r²SCAN run on SrMgAg(100) in No. 129, thickness t = 9.1 Å finished: density of states within about 0.2 eV of the Fermi level = 0.535 states/eV per atom
HSE06+D3(BJ) run on ZrW₂MoSe₇S in No. 6 (remark: doubtful: it includes the strain energy of another functional's geometry) finished: energy of formation = -0.8 eV/atom
r²SCAN run on Li₂CuSn₂, (001) surface slab, film thickness ~10 Å finished: density of states within about 0.2 eV of the Fermi level = 0.483 states/eV per atom
HSE run on NaIrS₂(101̄0) in No. 164, thickness t = 9.4 Å finished: computed smallest direct gap = 0.872 eV
r²SCAN run on Hf₄NiGe₄ in No. 12, substitutional vanadium on the Hf site (14-fold site), site fraction 1/12 finished: substitution energy = 1.5 eV
r²SCAN run on Zr₃Se₂ in No. 139 finished: energy of formation = -1.2 eV/atom
HISS run on Fr₂MgF₄(100) in No. 139, thickness t = 10.5 Å finished: computed smallest direct gap = 6.700 eV
DSH run on MgBrAt in No. 12, substitutional Na on the Mg site, site fraction 1/12 (remark: doubtful: the k-mesh, or the interpolation on it, may be too coarse) finished: computed widest gap near the Fermi level = 3.194 eV, net spin moment of the cell = 1 μB, largest spin moment on one atom = 0.283 μB
r²SCAN run on TaMn5Al4 in P4/mmm, (101) surface, 11.7 Å film finished: density of states within about 0.2 eV of the Fermi level = 0.533 states/eV per atom, spin polarisation near the Fermi level = -14.68 %, largest spin moment on one atom = 4.076 μB
HSE run on La₂ScTe₂S₂(100) in No. 139, thickness t = 11.9 Å finished: work function = 3.0 eV
PBEsol+DMFT run on CrMn₂Si(110) in No. 123, thickness t = 5.9 Å finished: largest lasting moment of a d shell in the paramagnet = 1.066 μB, largest instantaneous moment of a d shell = 2.278 μB, mass enhancement of the quasiparticles = 1.954
SOGGA run on PtCu₂Al(110) in No. 216, thickness t = 4.2 Å (remark: doubtful: it includes the strain energy of another functional's geometry) finished: surface energy = 1.8 J/m2